ScAlCO in R-3m by DFT-r2SCAN → rms displacement at 298 K (O, c) 0.060 Å, rms displacement at 298 K (O, perpendicular to c) 0.077 Å
rubidium gold sulfide RbAuS in Cmcm by r²SCAN+rVV10 → rms displacement at 298 K (S, a) 0.182 Å, rms displacement at 298 K (S, b) 0.147 Å, rms displacement at 298 K (S, c) 0.162 Å